Q: What does RPBE ΔSCF on r2SCAN+rVV10 geometries give for a surface Ta atom (bonded to 5 N, and to O and C of the adsorbate; 0.6 Å below the adsorbate-free surface's top heavy atom; one of 2 alike) beside intact adsorbed Mo(CO)6 on distorted form of the adsorbate-free c-TaN(100) surface (0.65 nm⁻² coverage) (remark: its lab check passed, but had no case like this; the thin slab distorts; the surface is metastable, as it has a lower form; the slab is probably too thin, so it may be 0.4 eV off; its calibration, in a metal, may not carry over)?
A: The core-level Ta 4f7/2 binding energy (from the Fermi level, calibrated to one measured line) is 23.98 eV.

Task: estimate the RPBE ΔSCF on r2SCAN+rVV10 geometries result for a surface Ta atom (bonded to H and 10 Ta; level with the adsorbate-free surface's top heavy atom; one of 2 alike) beside reacted EtOH (split into C2H5O (on Ta) and H (on Ta)) on adsorbate-free Ta(110) (0.81 nm⁻² coverage) (remark: other products may be lower).
Answer: core-level Ta 4f7/2 binding energy (from the Fermi level, calibrated to one measured line) 22.00 eV and core-level Ta 4f7/2 binding-energy shift (relative to the substrate's own line) 0.44 eV